Computed values

With r2SCAN+rVV10, we obtain for the (10-10) beta-CuI surface [P-3m1] (outermost layer CuI, subsurface CuI) a surface energy γ of 0.20 J m⁻².
Calculations on the (10-1) monoclinic C4H6O7Sr surface [P21] (outermost layer H (out of CH), subsurface 2 O, H, H, O, C, C (out of CH) and H) with r2SCAN+rVV10 yield a surface energy γ of 0.42 J m⁻².
Calculations on the (010) orthorhombic KClO3 surface [Pnma] (outermost layer O, subsurface KClO) with r²SCAN yield a surface energy γ of 0.24 J m⁻².
Calculations on the (0001) triple perovskite Ba3CoNb2O9 surface (outermost layer half a layer of Co, subsurface BaO3) with r2SCAN+U yield a surface energy γ of 1.07 J m⁻².
Calculations on the (010) orthorhombic CrSn2 surface [Fddd] (outermost layer Sn, subsurface Cr2Sn2) with r²SCAN yield a surface energy γ of 0.68 J m⁻².
With r2SCAN+rVV10, we obtain for the (010) monoclinic EuUI6 surface [C2/c] (outermost layer 2 I, subsurface EuUI4) a surface energy γ of 0.28 J m⁻².
Calculations on the (01-13) surface of Ge2Sb2Se5 [P-3m1] (ending in GeSbSe2 over Se) with r2SCAN+rVV10 yield a surface energy γ of 0.31 J m⁻².
With r2SCAN+U, we obtain for the (10-2) triclinic MgFe(CO3)2 surface [P-1] (outermost layer 2 O, subsurface MgFeC2O2) a surface energy γ of 0.57 J m⁻².
Calculations on the (001) tetragonal ordered Hg0.5Zn0.5S surface [P-4m2] (outermost layer half a layer of Hg, subsurface S) with r²SCAN yield a surface energy γ of 0.31 J m⁻².
Calculations on the (011) orthorhombic SrNi2Si surface [Pmmn] (outermost layer Sr, subsurface Ni) with r²SCAN yield a surface energy γ of 1.32 J m⁻².
With r²SCAN, we obtain for the (110) orthorhombic BaP10 surface [Cmc21] (outermost layer P, subsurface P and P) a surface energy γ of 0.64 J m⁻².
With r²SCAN, we obtain for the (100) cubic HfCr2 surface [Fd-3m] (outermost layer half a layer of Cr, subsurface Hf) a surface energy γ of 2.32 J m⁻².
Calculations on the (100) tetragonal Sr2GaNbO6 surface [I4/m] (outermost layer half a layer of O, subsurface half a layer of O and Sr2GaNbO2) with r²SCAN yield a surface energy γ of 1.31 J m⁻².
With r²SCAN, we obtain for the (10-10) hexagonal BaTiO3 surface [P63/mmc] (outermost layer half a layer of Ba2O2, subsurface 2 O) a surface energy γ of 0.79 J m⁻².
Calculations on the (111) cubic Cr3Pt surface [Pm-3n] (outermost layer half a layer of Pt, subsurface 3 Cr) with r²SCAN yield a surface energy γ of 2.10 J m⁻².
With r²SCAN, we obtain for the (111) cubic PtAg3 surface [Pm-3m] (outermost layer PtAg3, subsurface PtAg3) a surface energy γ of 1.08 J m⁻².
With r²SCAN, we obtain for the (0001) rhombohedral Sc4PdPt2 surface [R-3m] (outermost layer Sc, subsurface Pt) a surface energy γ of 1.09 J m⁻².
With r2SCAN+rVV10, we obtain for the (100) monoclinic KB5O7(OH)2·H2O surface [P21/c] (outermost layer H, subsurface O2H) a surface energy γ of 0.31 J m⁻².
With r²SCAN, we obtain for the (101) tetragonal FeCuSb surface [P4/nmm] (outermost layer Cu, subsurface Fe) a surface energy γ of 1.19 J m⁻².
Calculations on the (001) tetragonal ordered Cd0.5Zn0.5Te surface [P-4m2] (outermost layer half a layer of Cd, subsurface Te) with r2SCAN+rVV10 yield a surface energy γ of 0.54 J m⁻².
With r2SCAN+rVV10, we obtain for the (001) triclinic C4H14F2N2O10P2U2 surface [P-1] (outermost layer H (out of NHF), subsurface NF (out of NHF) and H) a surface energy γ of 0.51 J m⁻².
With r²SCAN, we obtain for the (11-1) monoclinic Ca2Pt2Ga surface [C2/c] (outermost layer CaGa, subsurface Pt) a surface energy γ of 1.00 J m⁻².
With r²SCAN, we obtain for the (110) surface of Fe2VAl [Fm-3m] (ending in Fe2VAl over Fe2VAl) a surface energy γ of 3.30 J m⁻².
With r²SCAN, we obtain for the (010) surface of BaTeO3 [P21/m] (ending in O over BaTeO) a surface energy γ of 0.46 J m⁻².